DFT results

Pb₄SSe₄Sn (C2/m), (010) slab, t_film = 8.5 Å by revTPSS → E_vac − E_VBM 4.40 eV
CdRb₂S₄Zn₂ (C2/m), (010) slab, t_film = 7.7 Å by HSE06 → E_vac − E_CBM 2.82 eV